DFT results

| formula | system | theory | electron affinity [eV] |
|---|---|---|---|
| chalcopyrite CdSnSb2 (110) | 4.6 Å thick layer | DFT-HSE06 | 4.11 |